Computed values

a-InGaZnO (In:Ga:Zn = 5:1:3), O atom (bonded to 3 In at 2.08 to 2.17 Å), no defects, quench #6 by HSE06 on r2SCAN geometries (remark: such values missed their lab check; a learned potential made the glass) → C_Q(¹⁷O) 5.20 MHz
chlorine-doped cubic ZnS (space group F-43m), 3.12% S-site substitution, 8.0×10²⁰ cm⁻³, periodically doped with neutral impurities, r2SCAN cell parameters from before doping, excluding SOC by LAK on r2SCAN geometries (remark: not checked against measurements) → v_doped/v_undoped (band velocity at the Fermi surface, supercell folding corrected) 0.95, unfolded-band spectral weight at k_F 88 %, Cl character of the band at the Fermi surface 4.2 %, band weight on replaced host atom (undoped, at FS) 1.7 %
non-crystalline In-Ga oxide of metal composition In:Ga = 1:5, Ga atom (with a share of the trapped electrons; neighbours O at 1.86, 1.89 and 1.91 Å; nearest metal Ga at 2.38 Å; 1.63 Å from the defect) at an O vacancy holding one H (charge -1; as H on metal; the missing O was bonded to 1 In and 2 Ga; nearest metals Ga at 1.4 Å, Ga at 1.6 Å, In at 2.4 Å, Ga at 2.8 Å and Ga at 3.4 Å) by r²SCAN (remark: not checked against measurements; a learned potential made the glass; metals trap two of the electrons, and in HSE06 such forms are almost never as stable as charge +1; without the cell's charged background, about 0.2 eV higher per unit of positive charge; with the core hole its sign may differ) → initial-state Ga 1s binding energy relative to the average for gallium in the defect-free film -0.17 eV, Ga 1s BE shift (initial state only, same atom, defective minus pristine) -0.05 eV
beta-Ga₂O₃ (C2/m, monoclinic), Ca incorporated on the Ga sublattice neighboring an O vacancy defect, charge +3, spin 1, on the Ga site with 4 O at a mean 1.84 Å and the O site with 3 Ga at a mean 1.91 Å, about C1 symmetry, nucleus: Ga with 4 O at 1.81 to 1.91 Å, 1.91 Å from the atom with the most spin, mean of 2 alike by HSE06 (remark: the isotropic part lacks core polarization) → principal value of A(⁶⁹Ga) closest to zero -36.1 MHz, intermediate-magnitude principal value of the ⁶⁹Ga hyperfine tensor -37.1 MHz, ⁶⁹Ga A-tensor eigenvalue of largest magnitude -38.3 MHz
monoclinic HfO₂, S incorporated on the O sublattice neighboring Y incorporated on the Hf sublattice, charge 0, spin 1/2, on the O site with 3 Hf at a mean 2.08 Å, about C1 symmetry, nucleus: O with 3 Hf at 2.06 to 2.24 Å and 1 S at 2.35 Å, 2.35 Å from the atom with the most spin by HSE06 (remark: this charge is never the stable one) → ¹⁷O principal hyperfine coupling constant (smallest in magnitude) -7.32 MHz, ¹⁷O HFC principal value A_ii (second largest in magnitude) -8.14 MHz, largest-magnitude principal value of the ¹⁷O hyperfine tensor -149 MHz, core-polarization contribution to the ¹⁷O isotropic hyperfine coupling constant 40.4 MHz
amorphous HfO₂/amorphous SiO₂ heterostructure, Si atom (bonded to 4 O at 1.59 to 1.71 Å; 3.8 Å from the defect's centre; 0.9 Å into the amorphous SiO2 from the interface) at interstitial O (charge 0; 0.7 Å into the amorphous SiO2 from the interface) in a stack by PBEsol ΔSCF on HSE06 geometries (remark: atoms' shifts narrowly missed their lab check; one small model of the interface; includes a wider rearrangement of the stack; atoms move off their sites; the frozen core made Si's shifts 12% too large in test molecules) → silicon 2p binding energy minus its average over the interior of the amorphous SiO₂ lacking the defect -0.50 eV, Si 2p binding energy shift due to initial-state effects, relative to the line averaged over the interior of the amorphous SiO₂ before the defect is introduced -0.10 eV, Si 2p CLS, screening part (ref. mean line inside defect-free a-SiO₂) -0.40 eV
regular Si-Si bond with added F near the interface of SiO₂ on Si₀.₅Ge₀.₅(001) strained to Si, within Si₀.₅Ge₀.₅, 1.6 Å from interface no. 1 by TASK (remark: one site in one model; a metastable level in HSE06; the passivant doesn't stay bonded at the defect; its depth differs with its charge; the same calculation in HSE06 missed its lab check) → (+1/0) charge transition level above the VBM of Si₀.₅Ge₀.₅ 0.03 eV, (0/-1) charge transition level above the VBM of Si₀.₅Ge₀.₅ 0.12 eV
ZnTe (F4̄3m, cubic), H_i at the 30° Zn-core Shockley partial, Burgers vector 1/6⟨112⟩, line along ⟨110⟩, glide plane (111), core structure: glide set, unreconstructed, one defect per 17.3 Å of line by HSE06 on r2SCAN geometries (remark: the same calculation in r2SCAN missed its lab check in Si; includes the potential of a charged line, which depends on the cell) → E_b to the dislocation (E_b > 0 attractive), E_F at midgap, q_core = -1, q_bulk = +1 1.96 eV, E_b to the dislocation (q = -1, E_b > 0 attractive) 2.00 eV
β-Si₃N₄(0001) covered with NH₂ (6.0 nm⁻²) and NH (6.0 nm⁻²), band of the twist of NH2 bonded to Hf and Si (mixed with the wag of NH2 bonded to Hf and Si; one mode per cell) at the reacting site after the step N-H* + HfI4 → N-HfI3* + HI, simulation cell of 1.5 nm² by r2SCAN+rVV10 (remark: the product may have lower forms) → share of the assigned vibration in the band 61 %
the reaction Nb(CH3)3Cl2* → Nb(CH2)(CH3)2Cl2* + H* on Si-terminated NbSi2(10-12) precovered with 13.7 Si per nm², 1.53 nm² cell by harmonic transition-state theory on r2SCAN+rVV10//rev-vdW-DF2 (remark: the same calculation in rev-vdW-DF2 missed its lab check on clean surfaces' barriers; the layer has a lower arrangement that the search missed; may be too fast, as any rise to the separated fragments isn't counted) → log₁₀ of the surface reaction probability per collision from the gas phase at 300 °C -8.4
bare WC(0001), ending in W, ordered monolayer of the thiol C8H18S (R-SH → RS* + ½ H2, R = octyl), Γ = 3.9 molecules nm⁻², 2/cell by rev-vdW-DF2 (remark: this kind of calculation missed its lab check) → SAM thickness (uncoated surface's top atom to molecules' top atom, H atoms excluded) 9.2 Å
alpha-quartz SiO₂ (P3₂21, trigonal), As incorporated on the Si sublattice neighboring S incorporated on the O sublattice, ground-state configuration in each charge state by r²SCAN (remark: the supercell may bias an open shell's anisotropy; not checked against measurements) → biaxial strain coefficient of the formation energy, (001) plane, tensile strain positive, charge state q = 0 -103 meV/%, strain derivative of the defect formation energy for uniaxial stress along [100] (tensile strain positive), charge state 0, minimum over defect orientations -58 meV/%, strain derivative of the defect formation energy for uniaxial stress along [100] (tensile strain positive), charge state 0, maximum over defect orientations -33 meV/%
rock salt GaN with Cr on 25% of the cation sites, stress-free, one quasi-random Ga36Cr12N48 cell by r2SCAN+rVV10 (remark: this method missed its lab check; a structure has almost no gap, so the k-mesh may be too coarse; an electronic state is unsure) → energy relative to the wurtzite phase 352.5 meV per formula unit
reaction Ni(Me-amd)2(g) → Ni(s) + 2 C2H4(g) + 4 HCN(g) + 3 H2(g), Me-amd: N,N'-dimethylacetamidinate by RPBE//rev-vdW-DF2 (remark: this method missed its lab check, putting depositions too far uphill) → reaction energy (electronic) 5.56 eV, free energy of reaction, ΔG_r, at 200 °C and a partial pressure of 1 bar for each gas -1.02 eV, free energy of reaction, ΔG_r, at 300 °C and a partial pressure of 1 bar for each gas -2.16 eV, free energy of reaction, ΔG_r, at 400 °C and a partial pressure of 1 bar for each gas -3.30 eV
the gas-phase dissociative electron attachment e⁻ + ZrCl4(NCMe) → ZrCl3(NCMe) + Cl⁻, NCMe: acetonitrile by CCSD(T)//ωB97X-D3(BJ) (remark: not checked against measurements) → thermochemical threshold E_th(0 K) 1.03 eV
H/Ge(111) at a coverage of one H on every top-layer Ge atom, etch step (*Ge)GeH3 + HF(g) + H2O(g) → *GeH + GeH3F(g) + H2O(g) (HF breaking the last Ge-Ge back bond, with H2O as the proton's relay), in-plane cell area of 1.25 nm² by HSE06-D3(BJ)//r2SCAN+rVV10 (remark: r2SCAN+rVV10 missed its lab check on barriers) → energy barrier from the adsorbed reactants to the transition state 1.69 eV, transition-state energy relative to the separated reactants 1.00 eV, ΔE‡_rev (adsorbed products → TS) 1.25 eV